1. dual cation-doped m-HfO2 (P21/c) with Al on 3.12% and Y on 3.12% of cation sites and charge-compensating vacancies on 1.56% of O sites, stress-free, one quasi-random Hf30AlYO63 cell: LDA (remark: not checked against measurements) mean optical dielectric constant 4.90
2. tetragonal polymorph of HfO2 (P42/nmc) with 6.25% of its cation sites taken by La and 6.25% by P, stress-free, one quasi-random Hf28La2P2O64 cell: r2SCAN+rVV10 (remark: not checked against measurements; the tetragonal cell is distorted, and is tetragonal only on average; the cell is held, and may deform if free) mean optical dielectric constant 4.60
3. tetragonal (P42/nmc) ZrO2 with La on 6.25% of the cation sites and Cl on 3.12% of the anion sites, stress-free, one quasi-random Zr30La2O62Cl2 cell: r2SCAN+rVV10 (remark: not checked against measurements; the tetragonal cell is distorted, and is tetragonal only on average) mean optical dielectric constant 5.04
4. Sc/Mo co-substituted Pca2₁ HfO2 (Sc on 6.25% of cation sites, Mo on 3.12% of cation sites), stress-free, one quasi-random Hf29Sc2MoO64 cell: r2SCAN (remark: not checked against measurements) mean optical dielectric constant 4.84